Simulation summary

According to r2SCAN, V6CoPd (Pm-3) has a Fermi-level density of states of 0.97 per eV per atom.
According to r2SCAN, Zr₄Al₃C₆ (P6₃/mmc, No. 194) has a Fermi-level density of states of 0.071 per eV per atom.